First-principles data

Q: What does DFT (r2SCAN) give for an O atom (neighbours Zn at 1.95 Å (which has 4 O), In at 2.10 Å (5 O), In at 2.20 Å (5 O), In at 2.37 Å (6 O); 1.8 Å from the defect) at an O vacancy (charge +2; the missing O was bonded to 2 In and 2 Zn; nearest metals Zn at 1.8 Å, Zn at 2.0 Å, In at 2.4 Å, In at 2.4 Å and Ga at 3.1 Å) in amorphous In-Ga-Zn oxide (In:Ga:Zn = 5:1:3) (remark: not checked against measurements; a learned potential made the glass; includes a lasting rearrangement of the glass; without the cell's charged background, about 0.2 eV higher per unit of positive charge; with the core hole its sign may differ)?
A: The initial-state O 1s core-level shift (CLS) from the mean O binding energy in the defect-free film is 0.34 eV and the initial-state O 1s core-level binding energy shift relative to the same atom in the defect-free structure is 0.82 eV.